Computed values

* double perovskite BYNO, +0.75% uniaxial deformation along [111]: PBE (remark: doubtful) hole mass (harmonic mean over directions) 1.460 m_e
* alpha-Ga2O3 (space group R-3c), -1% uniaxial strain along [0001]: PBEsol hole mass (harmonic mean over directions) 1.408 m_e, energy relative to the unstrained cell 0.941 meV/atom, uniaxial stress, positive in tension -2.790 GPa
* y-yttrium pyrosilicate, -2% uniaxial deformation along [100]: revPBE (remark: doubtful) hole mass (harmonic mean over directions) 4.189 m_e
* W4S7Se (space group P3m1), -1% uniaxial strain along [11-20]: optB88-vdW hole mass (harmonic mean over directions) 0.943 m_e